Computed values

Task: estimate the PBEsol ΔSCF on r2SCAN geometries result for an O vacancy defect (VO) in rock-salt magnesia (charge +2, atom: Mg with 5 O at 1.95 to 2.07 Å, 2.3 Å from the defect) (remark: such values missed their lab check, which had only other elements; the frozen core may make Mg's shifts 10 to 20% too large).
Answer: ΔBE(Mg 2p) vs. defect-free bulk 1.00 eV